Calculated properties

Formula, System, Theory, Remark, "Trap energy E_T − E_V for the +1/0 transition, with respect to the a-InGaZnO4 valence band [eV]"
"missing O atom with 2 Cl atoms added, near the boundary of amorphous SiO2 on amorphous InGaZnO4", 1.3 Å from interface 1 on the amorphous InGaZnO4 side, r2SCAN meta-GGA, one site in one model; a metastable level in HSE06; the glass itself may hold the carrier; its depth differs with its charge; the same calculation in HSE06 missed its lab check, 0.29